First-principles data

Crystal & Symmetry & Method & Net moment [μB per atom] \\
\hline
monoclinic Ag2MnCr2S6 & C2/m, no. 12 & WC & 0.82 \\